[HSE] beta-Ga₂O₃ (C2/m, #12), Ga-site Al (AlGa), neutral defect on the tetrahedral Ga site: on-site force constant of Al along the softest direction = 22.7 eV/Å², Al self-force constant in the principal direction of intermediate stiffness = 26.8 eV/Å², maximum principal value of the onsite force-constant tensor Φ_ii of the aluminum atom = 29.8 eV/Å²
[r²SCAN] amorphous InGaZnO4, O atom (bonded to 2 In and 1 Zn; to 2 In, 1 Ga and 1 Zn without the defect; 1.92 Å from the defect) at interstitial H (charge +1; as a hydroxyl; nearest metals Ga at 2.3 Å, Zn at 2.4 Å, Zn at 2.6 Å, In at 2.8 Å and In at 2.8 Å) (remark: such values missed their lab check; a learned potential made the glass; includes a lasting rearrangement of the glass): oxygen-17 quadrupolar coupling C_Q = 5.07 MHz, quadrupolar asymmetry parameter η_Q = 0.41
[B2GP-PLYP-D3(BJ)//ωB97X-D3(BJ)] gas-phase EI fragmentation SnF₂Cl + e⁻ → [SnFCl]⁺ + F + 2e⁻ (remark: not checked against measurements): thermochemical reaction threshold ΔE(0 K) = 13.11 eV
[LC-ωPBE-D3(BJ)/SMD//B3LYP-D4] reaction in water in which H₂O₂, acting with HF, oxidizes the Ge–Si bond of GeH₂(SiH₃)-SiH₃ (a molecular model of SiGe), 3 more explicit waters, c(etchant) = 1 mol/L, etchant preassembled, oxidation in one step (remark: this method missed its lab check; ωB97M-V's barriers for Ge and SiGe are far above those from measured etch rates): Δ‡G at 25 °C (greatest increase from the reactants or any preceding local minimum) = 134.4 kJ mol⁻¹, base-10 logarithm of the per-bond Eyring rate in s⁻¹ at 25 °C and a pre-associated etchant concentration of 1 mol L⁻¹ = -10.8
[PBEsol + Boltzmann transport] fcc Al(100) roughened by a half-monolayer strip of its own atoms between two straight steps, step spacing ≈ 14.1 Å, surface cell area 80 Å² (remark: the same calculation in r2SCAN missed its lab check): 1 - p (0 for a specular surface) = 0.345, ⟨Δρ·d⟩ per surface, average over current directions, thick film = 3.65 μΩ cm nm, thickness times the resistivity added by one surface of a thick film, for [011] current running along the steps = 2.70 μΩ cm nm, per-surface coefficient of the 1/thickness term in thick-film resistivity along [011̄], across the steps = 4.59 μΩ cm nm
[ωB97X-D3(BJ)] gaseous La(tBu)Cl2, name: (tert-butyl)dichlorolanthanum: zero-point energy = 3.299 eV
[PBEsol (partly with r2SCAN force constants) + T-matrix and Boltzmann transport] zinc blende AsGa, Ga-site Gd (GdGa), uncharged defects, concentration 1×10^20 cm^-3 (remark: the same calculation in r2SCAN missed its lab check; from a small supercell, whose images affect the defect strongly): average phonon-defect scattering rate at 0.5 THz due to the mass difference only = 0.023 ns⁻¹, average phonon-defect scattering rate at 1 THz due to the mass difference only = 0.64 ns⁻¹, average phonon-defect scattering rate at 1.5 THz due to the mass difference only = 15 ns⁻¹, average phonon-defect scattering rate at 2 THz due to the mass difference only = 35 ns⁻¹, average phonon-defect scattering rate at 3 THz due to the mass difference only = 17 ns⁻¹, average phonon-defect scattering rate at 4 THz due to the mass difference only = 8.1 ns⁻¹
[r2SCAN ΔSCF on r2SCAN+rVV10 geometries] (101) surface of α-cristobalite SiO₂ with a single-silanol density of 4.9 nm⁻², surface O atom (bonded to Si, and to Zr of the adsorbate; 0.1 Å above the adsorbate-free surface's top heavy atom) beside reacted Zr(NEt2)4 (turned into C16H42N4Zr (with H2 from the slab, on O)), adsorption density 0.61 nm⁻² (remark: its lab check passed, but had no case like this; other products may be lower): BE(O 1s) relative to E_vac of the surface prior to adsorption (single-line experimental calibration) = 536.23 eV, oxygen 1s core-electron binding energy shift (ΔCEBE) from the same level in the substrate = -1.74 eV, O 1s initial-state shift vs. the substrate line = -0.87 eV, O 1s final-state shift vs. the substrate line = -0.87 eV
[r2SCAN with HSE06 band edges] α-GaN, Ga-site La (LaGa) (remark: such peaks were too low in GaN): vertical emission energy for radiative electron capture by the +1 state = 2.39 eV
[r2SCAN+rVV10] Cl/Cu(100) with 7.9 Cl atoms nm⁻² adsorbed on the originally clean surface, reaction 1/2 Cl2(g) → Cl(surface), 1.01 nm² supercell (remark: this method missed its lab check): avg. reaction energy, zero to current coverage = -2.42 eV, incremental reaction energy, averaged from 3.9 per nm² up to this coverage = -2.35 eV
[r2SCAN+rVV10] amorphous Ta2O5 with 4.7 OH per nm², reaction O-H* + MoO2Cl2 → O-MoO2Cl* + HCl at a full inhibitor layer of bis(dimethylamino)dimethylsilane (bound by SiMe2(NMe2)2 + H* → SiC4H12N* + C2H7N; 3.1 per nm²), 1.27 nm² cell (remark: an unconfirmed saddle; one patch of a glass that a learned potential made; the slab has a lower form): interatomic distance between the reacting hydrogen and chlorine atoms at the transition state = 1.43 angstrom, interatomic distance between the reacting molybdenum and oxygen atoms at the transition state = 1.85 angstrom, interatomic distance between the reacting oxygen and hydrogen atoms at the transition state = 1.35 angstrom, interatomic distance between the reacting molybdenum and chlorine atoms at the transition state = 3.11 angstrom
[PBEsol on HSE06 geometries] Si(001) with an overlayer of SiO₂, Si dangling bond (backed by three O) (charge +1; 3.4 Å into the amorphous SiO2 from the interface; nearest its centre are Si at 0.0 Å, O at 1.6 Å and O at 1.6 Å) in a stack (remark: atoms' shifts narrowly missed their lab check; one small model of the interface): defect-induced ΔE_B(O 1s) (initial state, one atom 3.6 Å from the defect center, higher of 2 distinct values there) = 1.44 eV, initial-state contribution to the defect-induced O 1s binding-energy shift of an atom 3.8 Å from the defect's center = 0.73 eV, initial-state contribution to the defect-induced O 1s binding-energy shift of an atom 3.9 Å from the defect's center = 1.00 eV, initial-state contribution to the defect-induced O 1s binding-energy shift of an atom 4.2 Å from the defect's center = 0.75 eV
[HSE] rhombohedral LaAlO3 (R-3c), vacancy of La next to a vacancy of O, in its lowest form at each charge (remark: rough, as the host's stress is far from linear; depends on the cell's size; not checked against measurements): relaxation volume of the defect with charge +1, electron chemical potential at the VBM = 2.7 Å3, Ω_rel for q = +1 with E_F at the conduction-band minimum = 1.3 Å3, sensitivity of the defect formation energy to biaxial tensile strain in the (001) plane, charge state +1, electron chemical potential at the VBM = 105 meV/%, strain sensitivity of the defect formation energy under [100] uniaxial tensile stress, signed minimum over orientations (q = +1, Fermi level at VBM) = -39 meV/%, upper limit over orientations of the formation energy vs. tensile strain slope, uniaxial stress along [100], charge +1, Fermi energy at the valence band edge = 63 meV/%
[rev-vdW-DF2//r2SCAN+rVV10] (110)-oriented silicon in which every top surface atom carries one H atom, etch step (*Si)(*SiH)SiCl2 → the surface without it + SiCl2(g) (SiCl2 leaving; once the site has reacted with 1 HCl), cell area 1.25 nm² (remark: r2SCAN+rVV10 missed its lab check on desorption): ΔE_r (final state: separated products) = 1.18 eV, desorption energy of the gas-phase product = 0.43 eV
[B3LYP-D4/C-PCM] Si–Si bond cleavage by water in the Si cluster model Si(SiH₃)(OH)₂-SiH₃ in the aqueous phase, direct pathway with no adduct intermediate, in pure water, 3 extra water molecules treated explicitly (remark: this method missed its lab check): Gibbs energy change at 25 °C on going from the structure at the foot of the ωB97M-V barrier to the one at its top = 96.0 kJ mol⁻¹
[rev-vdW-DF2] MoOI₂ adsorbed on the Mo(110) surface (remark: some starts fell apart, so it may be short-lived): vibrational zero-point energy change accompanying adsorption = 0.02 eV, Bader charge on the adsorbate (net) = -1.54 e, ΔΦ upon adsorption (1 adsorbate per 1.12 nm²) = -0.60 eV, highest unscaled harmonic adsorbate frequency ω_max = 409 1/cm